Calculated properties

Formula; Space group; Case; Method; Remark; Result
clean Ta(110); -; reaction TaCl5 → TaCl4* + Cl* (dissociative adsorption), 1.23 nm² cell; r2SCAN+rVV10; "not checked against measurements; other bonds change too"; reaction energy relative to the separated reactants -6.58 eV
zincite (ZnO); -; (Al_Zn + Ag_Zn) complex, charge 0, C1 symmetry, atom: the defect's Al, with 4 O as neighbours; r2SCAN meta-GGA; -; "on-site IFC along the stiffest principal axis (rest of the lattice fixed) 29.4 eV/Å²; on-site IFC (intermediate axis, other atoms fixed) 24.2 eV/Å²; lowest eigenvalue of the single-atom Hessian (all other atoms frozen) 23.5 eV/Å²"
isolated Al adatom on Al(111) with in-surface Mo at a concentration of 1/4 ML; -; -; r2SCAN+rVV10; "not checked against measurements; the slab's magnetism may be an artefact; the added element's arrangement is assumed"; E_a (exchange mechanism, adatom with surface atom) 0.241 eV
atomic H adsorbed on Si-terminated CoSi2(111) precovered with 2.7 (Cp) per nm²; -; 1.49 nm² cell; RPBE//rev-vdW-DF2; "the same calculation in rev-vdW-DF2 missed its lab check on clean surfaces; the search may have missed a lower arrangement of the layer"; formation energy relative to H2(g) -0.24 eV
amorphous SiO2 with a free OH density of 1.4 nm⁻²; -; "etch step (*O)2Si(OH)2 + H2O(g) + H2O(g) → (*O)Si(OH)3 + *OH + H2O(g) (H2O breaking the Si-O back bond, with a second H2O as the proton's relay; once the site has reacted with 1 H2O), at the Si that starts bonded to O at 1.61, O at 1.62, O at 1.63 and O at 1.63 Å, whose 1.63 Å bond breaks, 1.45 nm² cell"; transition-state theory on r2SCAN+rVV10; "this method missed its lab check on barriers; one patch of a glass that a learned potential made; one site of one small amorphous model; the barrier may be largely the molecule's release from another site; the products lie above the transition state; the surface is metastable, as it has a lower form"; "log10(k/s⁻¹) for barrier crossing from the adsorbed state at 25 °C -3.8; log10(k/s⁻¹) for barrier crossing from the adsorbed state at 250 °C 3.6; log10(k/s⁻¹) for barrier crossing from the adsorbed state at 600 °C 7.6"
the reaction Rh(MeCp)(chd)* → Rh(cyclo[CH2CHCHCHCHCH])(MeCp)* + H* on Rh(211) precovered with 7.9 NH per nm²; -; 1.78 nm² cell, chd: 1,3-cyclohexadiene; RPBE//rev-vdW-DF2; "the barrier may be too low, as DFT didn't follow the whole path; it binds differently on the clean surface; the clean surface's value is doubtful"; ΔE_a,app (covered − clean), with gas-phase reference states 4.82 eV
HfB2; P6/mmm; Os migration by the interstitial mechanism; PBEsol on r2SCAN geometries; "not checked against measurements; may not be converged with the cell's size"; solution energy at the highest saddle point, relative to bulk Os 13.89 eV
clean Ni(111); -; ordered monolayer of the sulfonic acid C6H6O3S (R-SO3H → RSO3* + ½ H2, R = phenyl), 4.81 molecules per nm², 2 per cell; rev-vdW-DF2; -; "mean number of adsorbate–substrate bonds 3 per molecule; mean d(O_mol–Ni_surf) 2.10 Å"
AlN(0001) with 0.75 ML F (three per four top-layer Al atoms); -; recoil ejection of F from the surface, kick along the outward normal to the F atom, which has 1 F-Al bond to the surface and is outermost, 1.00 nm² cell at 0 K; RPBE on r2SCAN geometries; not checked against measurements; neutral F removal energy at frozen geometry 6.68 eV
a-In–Ga–Zn–O with cation ratio In:Ga:Zn = 1:4:1; -; O atom (bonded to 1 In, 1 Ga and 2 Zn at 1.97 to 2.30 Å), defect-free, quenched sample 6; r2SCAN meta-GGA; "such values missed their lab check; a learned potential made the glass"; "¹⁷O quadrupolar coupling constant C_Q -2.00 MHz; EFG asymmetry parameter η 0.73"
ordered Hf0.5Zr0.5O2; Pc; (Ti_Hf + Al_Zr) complex, polar orthorhombic phase, Hf and Zr in alternate (001) planes, charge 0, spin 1/2, about C1 symmetry, nucleus: Zr with 7 O at 2.03 to 2.30 Å, 3.69 Å from the atom with the most spin; PBEsol on HSE06 geometries; "a lower, rearranged state exists; the isotropic part is numerically unsure by about 3 MHz; the isotropic part lacks core polarization"; isotropic hyperfine parameter a for zirconium-91 3.43 MHz
a-In–Ga–Zn–O with cation ratio In:Ga:Zn = 4:1:1; -; 48 In atoms, defect-free, quenched sample 7; HSE06 on r2SCAN geometries; "such values missed their lab check, which had only other elements; a learned potential made the glass"; "mean absolute ¹¹⁵In quadrupolar coupling constant C_Q over all sites 195 MHz; ¹¹⁵In QCC C_Q (mean magnitude over the 6 atoms with an oxygen coordination number of 4) 218 MHz; ¹¹⁵In QCC C_Q (mean magnitude over the 15 atoms with an oxygen coordination number of 5) 197 MHz; ¹¹⁵In QCC C_Q (mean magnitude over the 26 atoms with an oxygen coordination number of 6) 186 MHz"